DFT results

Task: estimate the PBE+D3(BJ) result for VSn2Se3Te3 (P3m1, no. 156).
Answer: formation energy from the elements -0.26 eV/atom